[HSE (25% exact exchange in Si, 33% in Ge) defect energies with mass action] gallium-doped silicon with a dopant concentration of 10^18.7 cm⁻³, grown at 750 °C under a hydrogen partial pressure of 10^−1 bar and subsequently annealed at 300 °C: log10 of the p-type carrier density in 1/cm³ = 18.48, supersaturation in energy terms = -0.165 eV
[our DFT code (r2SCAN)] SnS, doped with 10^18.3 cm⁻³ Na, grown at 680 °C with anion share 1: log10 of the p-type carrier density in 1/cm³ = 20.38, log₁₀(compensating charge density/cm⁻³) = 14.89, log10 concentration at the solubility limit (at./cm³) = 20.71, supersaturation in energy terms = -0.590 eV
[VASP (PBEsol)] 10^20.2 cm⁻³ As-doped ZnTe from growth at 1000 °C and anion share 0.25: log10 of the p-type carrier density in 1/cm³ = 20.20, log₁₀(compensating charge density/cm⁻³) = 16.02, log10 concentration at the solubility limit (at./cm³) = 20.46, supersaturation in energy terms = -0.163 eV
[HSE06 defect energies in mass action] Al-doped 4H-SiC (10^20.1 cm⁻³) grown at 2200 °C with an anion share of 1: log10 of the p-type carrier density in 1/cm³ = 19.06, log₁₀(compensating charge density/cm⁻³) = 16.98, supersaturation in energy terms = -0.189 eV
[VASP (PBEsol with hybrid band edges)] WS2–25% MoS2 solid solution with 10^20.5 cm⁻³ Nb doping, grown at 1100 °C (anion share 0.92): log10 of the p-type carrier density in 1/cm³ = 20.50, acceptor binding energy = 0.184 eV, supersaturation in energy terms = -0.0526 eV
[our DFT code (r2SCAN)] 10^16.2 cm⁻³ Zn-doped GaSe from growth at 900 °C and anion share 0.7: log10 of the p-type carrier density in 1/cm³ = 16.01, log₁₀(compensating charge density/cm⁻³) = 14.76, log10 concentration at the solubility limit (at./cm³) = 18.84, supersaturation in energy terms = -0.816 eV
[our DFT code (r2SCAN)] 10^18.77 cm⁻³ Zn-doped GaSb from growth at 600 °C and anion share 0.5: log10 of the p-type carrier density in 1/cm³ = 18.86, log10 concentration at the solubility limit (at./cm³) = 20.66, supersaturation in energy terms = -0.823 eV
[VASP (PBEsol with hybrid band edges)] 10^18.2 cm⁻³ Na-doped SnSe from growth at 400 °C and anion share 1: log10 of the p-type carrier density in 1/cm³ = 18.65, log₁₀(compensating charge density/cm⁻³) = 12.66, supersaturation in energy terms = -0.374 eV